formula, space group, system, functional, result
MgCeSn2, "I-42m, #121", -, r2SCAN, mean density of states in a window of roughly ±0.4 eV centred on E_F 1.153 states/eV per atom; spin polarisation in the vicinity of the Fermi level 75.03 %; largest local magnetic moment (spin contribution) 0.904 Bohr magnetons
CaTiNbIr2, "I-4m2, #119", "Ba_Ca, 1 of 5 replaced", r2SCAN, mean density of states in a window of roughly ±0.4 eV centred on E_F 0.632 states/eV per atom
Mg2Pt6B, "P4/mmm, #123", "neutral Ar_i, cell size N_atoms = 36", HSE06, mean density of states in a window of roughly ±0.4 eV centred on E_F 0.366 states/eV per atom
Au4AgIn, "P2/m, #10", -, LDA, mean density of states in a window of roughly ±0.4 eV centred on E_F 0.291 states/eV per atom